DFT results

Formula; Space group; Case; Theory; ΔH_f [eV atom⁻¹]
MoWCo8Pt2; Pmn21; 2 + 2 superlattice; GGA-PBEsol; -0.05
ErVS4; I41/amd; -; SevenNet-l3i5 (machine-learned potential); -1.14